Calculated properties

3C-SiC (F-43m) containing 1.8×10²¹ cm⁻³ of substitutional As_Si (3.7% of the Si sublattice) (regularly spaced neutral dopants, constrained to the pristine r2SCAN cell, no SO coupling) was studied in LAK on r²SCAN geometries (remark: not checked against measurements), where its ΔE_VBM (doped minus undoped, host cores aligned) equals -0.062 eV, its retained spectral weight at the valence band maximum (VBM) equals 99 %, its fraction of the valence band edge state on arsenic equals 0.6 %, its conduction-band shift ΔE_c relative to the undoped crystal, aligned at the host cores equals -0.114 eV, its conduction-band-edge spectral weight after doping equals 100 % and its proportion of the CBM wavefunction residing on As equals 4.8 %. Within r²SCAN+rVV10, orthorhombic Pca2_1 Hf0.5Zr0.5O2 with Y and Ce on 12.5% and 6.25% of the cation sites and compensating V_O on 3.12% of the O sites (0 GPa, Hf13Zr13Y4Ce2O62 quasirandom supercell, single configuration) (remark: the polar phase is strongly distorted; a more distorted form of the stress-free polar phase is lower) is found to have a Q_Bader(Y), mean of 2.26 e, a Q_Bader(Hf), mean of 2.72 e, a Q_Bader(Zr), mean of 2.68 e, a Q_Bader(Ce), mean of 2.41 e and a Q_Bader(O), mean of -1.36 e. Within ωB97M-V//ωB97X-D3(BJ), gaseous Mn(O2CH) (name: (formato)manganese) (remark: not checked against measurements) is found to have an ionisation energy (vertical) of 7.43 eV, an IE_ad of 7.21 eV, a vertical electron affinity of 0.90 eV, an EA (adiabatic) of 1.03 eV and a VDE (anion) of 1.39 eV. TiO2 in the rutile structure with Ti partially replaced by In and Ta (2 and 2, respectively, in 8 formula units) (lowest arrangement found, stress-free, space group Ima2, the ideal rutile cell's axes a ≤ b) was studied in DFT-LDA (remark: not checked against measurements; undoped rutile TiO2 comes out much too soft; includes local shifts around the defects), where its average polar displacement of Ti along a equals 0.000 angstrom, its b component of the average Ti polar displacement equals 0.000 angstrom, its c component of the average Ti polar displacement equals 0.056 angstrom and its ionic dipole moment per unit volume from formal charges equals 9.5 μC cm⁻². Within r²SCAN+rVV10, a C atom (bonded to 3 H and O; one of 3 alike) of gaseous trimethoxy(phenyl)silane (SiPh(OMe)3) (molecule in vacuo) is found to have a C–H bond length of 1.09 angstrom and a C–O bond length of 1.42 angstrom. Within ωB97M-V//r²SCAN+rVV10, the ligand transfer F* + SiCl2(CH3)2 → Cl* + SiFCl(CH3)2, which hands Cl to a top Al atom (originally bonded to 5 F) on α-AlF3(01-12) at its fivefold site (1.92 nm² cell) (remark: r2SCAN+rVV10 missed its lab check on barriers; the ligand ends on another atom) is found to have a max_(i<j) (E_j − E_i) along the reaction path, including desorption of 1.07 eV. Within rev-vdW-DF2, the band of the bend of OH bonded to Si (mixed with the motion of the slab's own bonds; Si-O stretch of OH bonded to Si; 2 modes per cell) at the reacting site before the step O-H* + Ru(EtCp)(dmpd) → O-Ru(EtCp)* + Hdmpd (dmpd = 2,4-dimethylpentadienyl) on α-cristobalite SiO2(101) with 4.9 single silanols per nm² (1.6 nm² cell) (remark: not checked against measurements) is found to have an IR intensity per cell from the dynamic dipole normal to the surface of 11 km/mol. Slip by 1/2[1-10] on the (111) plane in ZnTe (No. 216) (shuffle set, p = 10×10²⁰ cm⁻³) was studied in LDA on r²SCAN geometries (remark: not checked against measurements), where its γ_usf with in-plane atomic positions held fixed and relaxation along the plane normal equals 745 mJ/m². Within r²SCAN ΔSCF on r²SCAN+rVV10 geometries, a surface Mg atom (bonded to 5 O, and to O of the adsorbate; 0.1 Å above the adsorbate-free surface's top heavy atom) beside intact adsorbed MeOH on pristine MgO (100) facet (surface concentration Γ = 0.71 nm⁻²) is found to have a Mg 2p3/2 core-level shift with respect to the substrate line of 0.58 eV, a Mg 2p3/2 initial-state shift vs. the substrate line of 0.34 eV and a relaxation contribution to the Mg 2p3/2 chemical shift with respect to the substrate peak of 0.24 eV. gaseous CrOF2 (name: difluorooxochromium) was studied in PBE0-D3(BJ)//ωB97X-D3(BJ) (remark: not checked against measurements; the double hybrid and the other functionals disagree), where its VDE (anion) equals 2.84 eV. A C self-interstitial next to Mg substituting for Si in 4H-SiC (4H polytype, charge 0, C1 symmetry, atom: the defect's C, with 1 C, 2 Si and 1 Mg as neighbours) was studied in r²SCAN (remark: the structure may be metastable in r2SCAN), where its highest local vibrational mode (LVM) frequency with only this atom allowed to move equals 1377 cm-1, its Einstein-oscillator wavenumber ν̃_E for one atom vibrating along its second-stiffest axis in an otherwise rigid lattice equals 661 cm-1 and its lowest vibrational wavenumber from the single-atom partial Hessian (all other atoms frozen) equals 423 cm-1. Within r²SCAN+rVV10, the reaction C2H3O2* + H2O → AcOH + OH* at a full inhibitor layer of acetic acid (bound by AcOH + OH* → C2H3O2* + H2O; 3.9 per nm²) on a-Ta2O5 with a surface OH coverage of 4.7 per nm² (supercell area of 1.27 nm²) (remark: one patch of a glass that a learned potential made; the reference surface relaxed to a lower form; the slab has a lower form) is found to have a Bader charge on the reacting Ta atom in the transition state of 3.08 e, a Bader charge on the reacting C atom in the transition state of 1.68 e and a Bader charge on the reacting H atom in the transition state of 0.65 e. Within DFT-LDA, Ruddlesden-Popper Ca4Hf3O10 (stress-free, space group P21/c, the ideal Ruddlesden-Popper cell's axes a ≤ b) (remark: this method missed its lab check; the Ruddlesden-Popper cell can't hold tilts that may lower it) is found to have a unit-cell dimension a of 3.960 angstrom, a length of lattice vector b of 3.960 angstrom, a c-axis lattice constant of 27.472 angstrom and a cell volume per formula unit of 215.26 Å3. the electron-impact fragmentation of MoSCl2 gas into the cation MoCl2⁺ and the atomic anion S⁻ was studied in B2GP-PLYP-D3(BJ)//ωB97X-D3(BJ) (remark: not checked against measurements; spin-contaminated), where its 0 K thermochemical threshold energy equals 11.32 eV. Al on Hf's site next to interstitial F in monoclinic HfO2 (P21/c) (charge -1, spin 1/2, about C1 symmetry, nucleus: Al with 5 O at 1.83 to 2.13 Å, part of the defect, 3.58 Å from the atom with the most spin) was studied in HSE (remark: this charge is never the stable one), where its aluminum-27 nuclear quadrupole coupling eQV_zz/h equals 7.03 MHz, its quadrupole asymmetry parameter equals 0.34 and its net spin within the atom's Voronoi cell equals 0.000 electrons. Within B2GP-PLYP-D3(BJ)//ωB97X-D3(BJ), the gas-phase DI channel e⁻ + CuCl(CO) → 2e⁻ + Cu(CO)⁺ + Cl (remark: not checked against measurements) is found to have a 0 K thermochemical threshold energy of 11.67 eV. H2PO4⁻-assisted hydrolysis of the Si–N bond in Si(OH)3-NHSiH3 (a silicon nitride cluster model) in aqueous solution (3 extra explicit H2O, [etchant] = 1 M, associative pathway) was studied in ωB97M-V/SMD//B3LYP-D4 (remark: this method missed its lab check; the change with temperature is unreliable; ωB97M-V's Si-N barriers are far below those from measured etch rates), where its ΔG‡(80 °C, largest rise from reactants or any earlier minimum) equals 66.4 kJ/mol, its common logarithm of the transition-state theory (TST) rate per bond per second in 1 molar etchant at 80 °C equals 3.0, its ΔG‡(160 °C, largest rise from reactants or any earlier minimum) equals 82.8 kJ/mol and its common logarithm of the transition-state theory (TST) rate per bond per second in 1 molar etchant at 160 °C equals 3.0. wurtzite AlN co-doped with Zn (8.33% of cation sites) and Si (8.33% of cation sites) ((0001) film, ε_xx = ε_yy = 0%, single SQS cell (Al40Zn4Si4N48)) was studied in r²SCAN (remark: the same calculation in r2SCAN+rVV10 missed its lab check), where its high-frequency dielectric constant perpendicular to the c axis equals 4.31 and its optical dielectric constant along the c-axis equals 4.52. InSb (F-43m) (in tension along [111], other stresses relaxed) was studied in GGA-PBEsol (remark: the same calculation in r2SCAN missed its lab check), where its theoretical tensile strength, taken at the first true-stress peak equals 8.19 GPa. Within CCSD(T)//ωB97X-D3(BJ), the gas-phase dissociation BO2 → BO + O (remark: not checked against measurements) is found to have a ΔE_diss(0 K) of 5.42 eV. An In atom (neighbours O at 2.05, 2.06, 2.13, 2.18 and 2.30 Å; nearest metal Zn at 3.12 Å; 4.36 Å from the defect) at interstitial H (charge 0; as H on metal; nearest metals Zn at 1.8 Å, Zn at 1.9 Å, Ga at 2.5 Å, Zn at 2.8 Å and Ga at 3.2 Å) in a-InGaZnO4 model prepared by cooling at 3 K/ps was studied in LAK on r²SCAN geometries (remark: a learned potential made the glass; the structure isn't a minimum in HSE06; this form is never the stable one in HSE06), where its s-orbital spin population in the atom's PAW sphere equals -0.003 electrons, its l = 1 projected spin population in the atom's PAW augmentation sphere equals 0.001 electrons and its net spin of d character in the atom's projector augmented-wave sphere equals 0.002 electrons. Within HSE, V_O defect in amorphous In-Ga-Zn oxide, In/Ga/Zn = 3/2/1 (O site with 3 In + 1 Ga neighbours, averaged over 3 sites, E_F = CBM, ½O2 reference) (remark: a learned potential made the glass; not checked against measurements) is found to have a charged-state formation energy (q = +2) of 3.40 eV. a 2-atom Ir cluster on bare hexagonal La2O3(0001) (lowest form found, including any reaction with the surface) was studied in r²SCAN+rVV10 (remark: this method missed its lab check; may include a change of the surface itself; it reacts with the surface, and a lower structure may well be missing), where its E_b/n relative to isolated adatoms (positive = attractive) equals 1.07 eV, its E/atom above the bulk metal equals 3.42 eV and its mean adsorption energy per atom relative to free atoms (positive = exothermic) equals 4.15 eV. Within ωB97M-V//ωB97X-D3(BJ), the gas-phase dissociation BH3(SMe2)⁺ → BH3⁺ + Me2S (remark: not checked against measurements) is found to have an energy of dissociation at 0 K of 3.82 eV.